Simulation summary

Within r2SCAN+rVV10, the band of the Ge-H stretch of GeH bonded to three Ge (2 modes per cell) beside the reacting site before the step BH3(g) → BH2* + H* (at two bonded surface atoms (bare Ge and bare Ge)) on otherwise H-passivated (110) surface of Ge (1.4 nm² per periodic cell) is found to have an intensity-weighted mean harmonic frequency of 2034 cm⁻¹, a Morse-estimated fundamental ν_01 of 1953 cm⁻¹ and a vibrational wavenumber in the harmonic approximation with hydrogen exchanged for deuterium of 1448 cm⁻¹.
Within r²SCAN, an O atom (bonded to 2 In and 2 Zn; 2.66 Å from the defect) at interstitial H (charge -1; as a hydroxyl; nearest metals Zn at 2.2 Å, Zn at 2.5 Å, Zn at 2.6 Å, In at 2.8 Å and In at 2.9 Å) in amorphous indium-zinc oxide (1:2 In:Zn) (remark: such values missed their lab check; a learned potential made the glass; it may ionize in a larger cell; metals trap two of the electrons, and in HSE06 such forms are almost never as stable as charge +1; the sign means little, as η is near 1) is found to have a ¹⁷O quadrupolar coupling constant C_Q of -2.76 MHz and an asymmetry η_Q of the quadrupole coupling tensor of 0.92.